First-principles data

Within GW (G₀W₀@PBE), SrTiO₃ (space group #160) is found to have a computed smallest direct gap of 4.151 eV. In the lab, SrTiO3 (cubic perovskite) shows a smallest direct gap of 3.75 eV (Γ-Γ).